Computed values

a mean-field microkinetic model on r2SCAN+rVV10//rev-vdW-DF2 (worse than guessing on published processes) predicts that thermal Ir ALD on Ir(111) with CpIr(C2H4)2 as the precursor and O<sub>2</sub> as the co-reactant (doses: 10 Pa for 2 s then 100 Pa for 10 s, with 5 s purges) (remark: this model missed its lab check; the model has no sink for the precursor's carbon, so any that stays limits growth; self-limited growth) has a net growth per cycle (GPC) of Ir at 400 °C of 2.4 atoms/nm².